According to DFT (r2SCAN), Hg₂ZnAu₆Pt₃ (space group Cmm2) (+1% biaxial strain in the (100) plane) has a longest Hg bond length in the first coordination shell of 3.061 Å and a perpendicular strain ε_⊥ along the (100) normal of -1.500 %.
At the r2SCAN+D3(BJ) level, HgSbP (space group Cm) (-0.8% uniaxial strain along [010]) shows a longest Hg bond length in the first coordination shell of 3.757 Å and a ⟨ε_⊥⟩ of 0.391 %.
At the hybrid DFT (HSE06) level, MgHgSe₂ (space group Pmc2₁) (+2.4% biaxial strain in the (001) plane) shows a longest Hg bond length in the first coordination shell of 2.700 Å and a perpendicular strain ε_⊥ along the (001) normal of -1.963 %.
According to DFT (r2SCAN), HgCdMg₂Se₄ (space group Pm) (+1% biaxial strain in the (100) plane) has a longest Hg bond length in the first coordination shell of 3.198 Å and a perpendicular strain ε_⊥ along the (100) normal of -0.841 %.
According to HSE06+D3, H2HgNCl (space group Pmma) has a longest Hg bond length in the first coordination shell of 2.086 Å.
According to hybrid DFT (HSE06), ZnHgCd₂Se₄ (space group Cm) (+1.6% biaxial strain in the (001) plane) has a longest Hg bond length in the first coordination shell of 2.687 Å and a perpendicular strain ε_⊥ along the (001) normal of -1.842 %.
At the DFT (r2SCAN) level, ZnHg₂MgCd₂S₆ (space group Cm) (-3% biaxial strain in the (001) plane) shows a longest Hg bond length in the first coordination shell of 2.563 Å and a perpendicular strain ε_⊥ along the (001) normal of 3.465 %.
At the DFT (r2SCAN) level, Mg₃HgTe₄ (space group Amm2) (+2% uniaxial strain along [001]) shows a longest Hg bond length in the first coordination shell of 2.856 Å and a ⟨ε_⊥⟩ of -0.781 %.
According to DFT (r2SCAN), SnHgSe (space group Cmme) (at 1.5 GPa) has a longest Hg bond length in the first coordination shell of 3.510 Å and a ΔV/V_0 of -4.826 %.